First-principles data

When Li5Sc4WIr4AuSn5 [I-4] is calculated with r²SCANh, of the electrons alone, at long wavelengths, the optical refractive index is 4.030 and the optical anisotropy Δn is 0.012.